DFT results

Q: What does WC give for a (0 1 0) slab of Al3PAs2 [Imm2, #44] (film thickness 6.0 Å)?
A: The E_surf is 0.92 J/m2.

Measurements on BP (zinc blende, F-43m) find a band gap of 2.0 eV.
Q: What does r2SCAN+D4 give for wurtzite BP [P63mc]?
A: The calculated bandgap is 1.17 eV.

Q: What does OFR2 give for Y6NiSiGe [P-6]?
A: The volume per atom is 24.2 Å^3/atom.

Task: estimate the DFT (PBEsol) result for the (10-10) surface of HfTiN2 [P-3m1] (8.9 Å film).
Answer: E_surf 2.84 J/m2

Task: estimate the DFT-LDA result for a (0 0 1) slab of Cs3H2F [Immm, #71] (film thickness 13.0 Å).
Answer: electron affinity (EA) 1.02 eV

Q: What does r2SCAN meta-GGA give for In_i^× in In7Te [Fm-3m, #225] (32-atom host supercell)?
A: The density of states N(E) averaged over approximately E_F ± 0.4 eV is 0.416 states/eV per atom.

Q: What does DFT (PBEsol) give for RuRh3Al8 [Immm] (remark: doubtful: it relaxed to a cell whose proportions differ from the given one's by over 8%)?
A: The E_f is -0.74 eV per atom.

Task: estimate the DFT (PBEsol) result for a (0 1 0) slab of MgSe2 [C2/m, #12] (film thickness 8.9 Å).
Answer: ⟨d_NN⟩ 2.500 Å, separation of the film's two opposite outermost atomic planes 7.053 Å and smallest interatomic separation 2.391 Å